Computed values

[r2SCAN+rVV10] In32GeBi30Te (space group P4mm, tetragonal): E_f = -0.03 eV per atom